r2SCAN+rVV10 gives wurtzite-structure ZnO with 4.17% cation-site occupancy by germanium and 4.17% charge-compensating metal-site vacancies (zero external stress, random alloy modelled by one Zn<sub>44</sub>Ge<sub>2</sub>O<sub>48</sub> SQS) a mean bond length of Ge of 1.770 Å.